Simulation summary

L12 Co3Ti by r²SCAN → plasma energy ħω_p 4.67 eV, Fermi velocity vF (rms) 3.39 ×10⁵ m/s, ρ0 × λ 8.96 ×10⁻¹⁶ Ω m², spin polarization P of the electric current -53 %
Zn2Ca [P6/mmm] by r²SCAN → plasma energy ħω_p 6.44 eV, Fermi velocity vF (rms) 7.26 ×10⁵ m/s, ρ0 × λ 9.35 ×10⁻¹⁶ Ω m², ωp,min 6.29 eV, maximum plasma frequency 6.52 eV, ρ × λ (best axis) 8.82 ×10⁻¹⁶ Ω m²
ZnMn2Hf3 [P4/mmm] by r²SCAN → plasma energy ħω_p 4.10 eV, Fermi velocity vF (rms) 3.28 ×10⁵ m/s, ρ0 × λ 11.0 ×10⁻¹⁶ Ω m², ωp,min 2.23 eV, maximum plasma frequency 4.76 eV, ρ × λ (best axis) 8.29 ×10⁻¹⁶ Ω m²
SnNi12B5 [Immm] by r²SCAN → plasma energy ħω_p 2.79 eV, Fermi velocity vF (rms) 2.34 ×10⁵ m/s, ρ0 × λ 15.9 ×10⁻¹⁶ Ω m², ωp,min 2.53 eV, maximum plasma frequency 3.14 eV, ρ × λ (best axis) 13.0 ×10⁻¹⁶ Ω m²
GaYb3C [Pm-3m] by r²SCAN → plasma energy ħω_p 2.65 eV, Fermi velocity vF (rms) 1.61 ×10⁵ m/s, ρ0 × λ 14.6 ×10⁻¹⁶ Ω m², spin polarization P of the electric current -5 %
InAuZr2 [Pmmm] by r²SCAN → plasma energy ħω_p 3.58 eV, Fermi velocity vF (rms) 4.44 ×10⁵ m/s, ρ0 × λ 18.7 ×10⁻¹⁶ Ω m², ωp,min 3.28 eV, maximum plasma frequency 4.09 eV, ρ × λ (best axis) 13.7 ×10⁻¹⁶ Ω m²
RuB [Immm] by r²SCAN → plasma energy ħω_p 5.89 eV, Fermi velocity vF (rms) 6.84 ×10⁵ m/s, ρ0 × λ 9.98 ×10⁻¹⁶ Ω m², ωp,min 3.28 eV, maximum plasma frequency 6.96 eV, ρ × λ (best axis) 6.77 ×10⁻¹⁶ Ω m²
BaAu2Ga6 [P4/mmm] by r²SCAN → plasma energy ħω_p 5.92 eV, Fermi velocity vF (rms) 9.89 ×10⁵ m/s, ρ0 × λ 14.8 ×10⁻¹⁶ Ω m², ωp,min 3.78 eV, maximum plasma frequency 6.73 eV, ρ × λ (best axis) 12.0 ×10⁻¹⁶ Ω m²
Pd6MnAs [P4/mmm] by r²SCAN → plasma energy ħω_p 3.91 eV, Fermi velocity vF (rms) 3.90 ×10⁵ m/s, ρ0 × λ 15.0 ×10⁻¹⁶ Ω m², ωp,min 3.76 eV, maximum plasma frequency 4.19 eV, ρ × λ (best axis) 13.3 ×10⁻¹⁶ Ω m²
BiPt9Y2 [P4/mmm] by r²SCAN → plasma energy ħω_p 3.04 eV, Fermi velocity vF (rms) 3.69 ×10⁵ m/s, ρ0 × λ 22.4 ×10⁻¹⁶ Ω m², ωp,min 2.84 eV, maximum plasma frequency 3.14 eV, ρ × λ (best axis) 21.8 ×10⁻¹⁶ Ω m²
BiIn15 [P-6m2] by r²SCAN → plasma energy ħω_p 6.96 eV, Fermi velocity vF (rms) 10.3 ×10⁵ m/s, ρ0 × λ 11.3 ×10⁻¹⁶ Ω m², ωp,min 6.80 eV, maximum plasma frequency 7.29 eV, ρ × λ (best axis) 10.5 ×10⁻¹⁶ Ω m²
Ta6CN2 [P-31m] by r²SCAN → plasma energy ħω_p 3.98 eV, Fermi velocity vF (rms) 5.29 ×10⁵ m/s, ρ0 × λ 17.1 ×10⁻¹⁶ Ω m², ωp,min 3.57 eV, maximum plasma frequency 4.69 eV, ρ × λ (best axis) 12.7 ×10⁻¹⁶ Ω m²
CeLa4N5 [I4] by r²SCAN → plasma energy ħω_p 2.38 eV, Fermi velocity vF (rms) 3.56 ×10⁵ m/s, ρ0 × λ 31.6 ×10⁻¹⁶ Ω m², ωp,min 2.22 eV, maximum plasma frequency 2.67 eV, ρ × λ (best axis) 25.6 ×10⁻¹⁶ Ω m²
AlGaLaCa [F-43m] by r²SCAN → plasma energy ħω_p 4.59 eV, Fermi velocity vF (rms) 5.99 ×10⁵ m/s, ρ0 × λ 14.7 ×10⁻¹⁶ Ω m²
ordered Mg0.625Zn0.375 [I4/mmm] by r²SCAN → plasma energy ħω_p 7.64 eV, Fermi velocity vF (rms) 11.5 ×10⁵ m/s, ρ0 × λ 10.1 ×10⁻¹⁶ Ω m², ωp,min 7.58 eV, maximum plasma frequency 7.74 eV, ρ × λ (best axis) 10.0 ×10⁻¹⁶ Ω m²
CoTbSi2 [Cmcm] by r²SCAN → plasma energy ħω_p 4.63 eV, Fermi velocity vF (rms) 5.52 ×10⁵ m/s, ρ0 × λ 13.0 ×10⁻¹⁶ Ω m², ωp,min 2.69 eV, maximum plasma frequency 5.72 eV, ρ × λ (best axis) 8.75 ×10⁻¹⁶ Ω m²
TaLaB4 [P6/mmm] by r²SCAN → plasma energy ħω_p 4.41 eV, Fermi velocity vF (rms) 7.68 ×10⁵ m/s, ρ0 × λ 20.6 ×10⁻¹⁶ Ω m², ωp,min 3.41 eV, maximum plasma frequency 4.83 eV, ρ × λ (best axis) 17.7 ×10⁻¹⁶ Ω m²
Cu4La3Si4 [Immm] by r²SCAN → plasma energy ħω_p 3.20 eV, Fermi velocity vF (rms) 4.45 ×10⁵ m/s, ρ0 × λ 22.9 ×10⁻¹⁶ Ω m², ωp,min 2.31 eV, maximum plasma frequency 3.69 eV, ρ × λ (best axis) 18.2 ×10⁻¹⁶ Ω m²
ZrVMn [Amm2] by r²SCAN → plasma energy ħω_p 1.44 eV, Fermi velocity vF (rms) 1.17 ×10⁵ m/s, ρ0 × λ 30.7 ×10⁻¹⁶ Ω m², ωp,min 1.22 eV, maximum plasma frequency 1.55 eV, ρ × λ (best axis) 27.6 ×10⁻¹⁶ Ω m²
Zn4Au2Hf3 [C2/m] by r²SCAN → plasma energy ħω_p 4.32 eV, Fermi velocity vF (rms) 4.34 ×10⁵ m/s, ρ0 × λ 12.4 ×10⁻¹⁶ Ω m², ωp,min 3.36 eV, maximum plasma frequency 5.58 eV, ρ × λ (best axis) 7.49 ×10⁻¹⁶ Ω m²
Fe3GeTe2 [P63/mmc] by r2SCAN+rVV10 → plasma energy ħω_p 3.24 eV, Fermi velocity vF (rms) 4.62 ×10⁵ m/s, ρ0 × λ 22.5 ×10⁻¹⁶ Ω m², ωp,min 2.11 eV, maximum plasma frequency 3.68 eV, ρ × λ (best axis) 17.4 ×10⁻¹⁶ Ω m²
Sn2Li7 [Cmmm] by r²SCAN → plasma energy ħω_p 2.49 eV, Fermi velocity vF (rms) 5.43 ×10⁵ m/s, ρ0 × λ 48.7 ×10⁻¹⁶ Ω m², ωp,min 1.21 eV, maximum plasma frequency 3.49 eV, ρ × λ (best axis) 28.5 ×10⁻¹⁶ Ω m²
ordered Hf0.5Zr0.5Ge [Pmc21] by r²SCAN → plasma energy ħω_p 2.40 eV, Fermi velocity vF (rms) 5.00 ×10⁵ m/s, ρ0 × λ 44.8 ×10⁻¹⁶ Ω m², ωp,min 2.34 eV, maximum plasma frequency 2.46 eV, ρ × λ (best axis) 43.6 ×10⁻¹⁶ Ω m²
Au3Ag2 [P4/m] by r²SCAN → plasma energy ħω_p 7.64 eV, Fermi velocity vF (rms) 12.2 ×10⁵ m/s, ρ0 × λ 10.7 ×10⁻¹⁶ Ω m², ωp,min 7.55 eV, maximum plasma frequency 7.69 eV, ρ × λ (best axis) 10.4 ×10⁻¹⁶ Ω m²